With HSE06, we obtain for CsNaCO3 (space group C2221) a theoretical smallest direct band-gap energy E_g,dir of 5.38 eV.